Computed values

| compound | space group | system | method | calculated E_g^dir [eV] |
|---|---|---|---|---|
| 1T-HfS2 | P-3m1 | -1.5% uniaxial strain along [11-20] | SOGGA11-X | 4.510 |